We ran DFT-HSE06 on K2 Li1 O9 Sb3 (Pnn2) and found that its formation energy is -1.62 eV per atom. We ran DFT-r2SCAN on Ta1 Zn1 (P6$_{3}$/mmc) and found that its formation energy is -0.15 eV per atom. When K3 Nb2 Te8 Ti2 Tl1 (P$\bar{3}$m1) is calculated with DFT-r2SCAN, the formation energy is -0.81 eV per atom. We ran r2SCAN+rVV10 on In2 Mg1 P4 Sn1 (I$\bar{4}$2m) and found that its formation energy is -0.38 eV per atom. When Al2 Nb1 Te6 V1 (P$\bar{1}$) is calculated with r2SCAN+rVV10, the formation energy is -0.44 eV per atom. When SrGaSn5 (P1) is calculated with DFT-r2SCAN, the formation energy is -0.18 eV per atom. We ran DFT-r2SCAN on Be6 C2 Mg1 N2 (R3m) and found that its formation energy is -0.62 eV per atom. We ran r2SCAN+rVV10 on HoGaBr6 (P-1) and found that its formation energy is -1.51 eV per atom. When In3 Mo1 O6 (Ia$\bar{3}$) is calculated with r2SCAN+U, the formation energy is -1.95 eV per atom. When Ag2InAs (P21) is calculated with r2SCAN+rVV10, the formation energy is -0.12 eV per atom. We ran DFT-r2SCAN on CoRh2 (Pnma) and found that its formation energy is 0.04 eV per atom. When Ca1 S1 Sb2 Se3 (Pnma) (spin polarization neglected) is calculated with r2SCAN+rVV10, the formation energy is -0.85 eV per atom. We ran r2SCAN+rVV10 on Bi4Fe2O9 (C2) and found that its formation energy is -1.41 eV per atom. When Te4 V1 Zr1 (P2/m) is calculated with r2SCAN+rVV10, the formation energy is -0.77 eV per atom. When Mn1 Pr2 Te5 Tl1 (P$\bar{1}$) is calculated with DFT-r2SCAN, the formation energy is -1.16 eV per atom. We ran DFT-r2SCAN on Ga1 Si2 Zr1 (Imma) and found that its formation energy is -0.44 eV per atom. We ran HSEsol on CsPaSe3 (P63/mmc) and found that its formation energy is -1.55 eV per atom. When Mo2 Se5 (P1) is calculated with r2SCAN+rVV10, the formation energy is -0.63 eV per atom. We ran DFT-r2SCAN on N2 Si1 Yb1 (P2$_{1}$/c) and found that its formation energy is -1.38 eV per atom. We ran DFT-r2SCAN on KBrO3 (R3m) and found that its formation energy is -0.67 eV per atom. In experiments on it, the formation enthalpy is -360.2 kJ/mol (298 K). We ran r2SCAN+rVV10 on Mg2Ti(CN2)N2 (Pm) (no spin) and found that its formation energy is -1.16 eV per atom. When V6BiP (F4132) is calculated with DFT-r2SCAN, the formation energy is -0.29 eV per atom. When Cr1 Mo1 Ti2 (R$\bar{3}$m) is calculated with DFT-r2SCAN, the formation energy is -0.02 eV per atom. When W1 Zr1 (R$\bar{3}$m) is calculated with DFT-r2SCAN, the formation energy is -0.07 eV per atom.